DFT-HSE06 run on C6 Si3 Ta2 Ti1 (P3m1) (remark: doubtful: the average over energy may be far from the value at the Fermi level itself, and can even change the other way) finished: density of electronic states g(E) within roughly 0.4 eV on either side of the Fermi level = 0.254 states/eV per atom